## Hf2Zr2As (#164)
HSE results
bulk modulus: 103 GPa

## ordered Ge0.25Si0.75C (#115), [001] axis strained uniaxially by +3%
HISS results
calculated band gap: 2.54 eV